Simulation summary

Within RPBE//rev-vdW-DF2, CH2OH on (CH3)3CN-precovered Mo(321) (3.0 (CH3)3CN/nm²) (in-plane cell area 1.67 nm²) (remark: the same calculation in rev-vdW-DF2 missed its lab check on clean surfaces; the layer has a lower arrangement that the search missed; the search may have missed a lower arrangement of the layer; the clean surface's cell may differ in width) is found to have a coverage-induced change in adsorption energy from the clean surface (positive if weaker) of 0.43 eV.